DFT results

orthorhombic TaAl5 (Amm2, no. 38) / HSE / computed energy gap 0.00 eV
monoclinic InAlSe3 (C2/m, no. 12), at a pressure of 3 GPa / r2SCAN+D3(BJ) / cell parameter a 12.82 Å / cell length b 3.812 Å / unit cell dimension c 10.02 Å / density ρ 5.153 g/cm3 / mean nearest-neighbour distance 2.420 Å / shortest Se–neighbor distance in the first coordination shell 2.319 Å
tetragonal NaCaBN2 (I-4m2, no. 119) / MS2 (remark: doubtful: it includes the strain energy of another functional's geometry) / heat of formation -0.87 eV atom⁻¹
monoclinic Sc2CuAgSe4 (Cm, no. 8) / r2SCAN+rVV10 (remark: doubtful) / electron effective mass 0.82 mₑ